Simulation summary

- Ga2Al2NSb3 (R3m): DFT (PBEsol) min. optical phonon freq. at Γ (imag. as negative) -61.51 1/cm
- HfCuGe (#194): HISS theoretical bandgap energy 0.0 eV
- In2Al5As6Sb (R3m), -0.75% biaxial strain in the (0001) plane: sX-LDA (remark: doubtful: the gap is so narrow that the bands may be crossed or inverted) theoretical bandgap energy 0.0 eV
- MgHg₂S₃ (#44): r2SCAN meta-GGA CBM effective mass 0.13 m_e